compound	space group	functional	formation energy per atom [eV atom⁻¹]
Sc2TiN3	Immm	PET-OMAD-S (machine-learned potential)	-2.06